Computed values

nickel cobalt oxide (NiCoO2) in P4/mmm
functional: r2SCAN+U
volume: 9.4 Å³ per atom

silver aluminum telluride (AgAl3Te5) in P1, treated as non-magnetic
functional: DFT-r2SCAN
volume: 31.6 Å³ per atom

thallium silver sulfide (TlAgS) in Pnma
functional: optB86b-vdW
volume: 22.4 Å³ per atom

B2O2NH in P21
functional: DFT-HSE06
volume: 6.3 Å³ per atom